Simulation summary

At the rev-vdW-DF2 level, *PF2 → *PF + *F over Rh(100) (remark: not checked against measurements) shows a ΔE_rxn (species adsorbed separately) of -0.61 eV.